Formula	System	Theory	Remark	Principal ²⁹Si hyperfine value (smallest in size) [MHz]	Principal ²⁹Si hyperfine value (middle in size) [MHz]	Principal ²⁹Si hyperfine value (largest in size) [MHz]
diamond cubic Si	V_Si-Zn_Si complex, charge -1, spin 1/2, about Cs symmetry, nucleus: Si with 3 Si at 2.36 to 2.40 Å and 1 Zn at 2.72 Å, 4.13 Å from the atom with the most spin, mean of 2 alike	DFT-HSE06	rough, as it's sensitive to the k-mesh; the isotropic part lacks core polarization	-51.2	-52.1	-66.5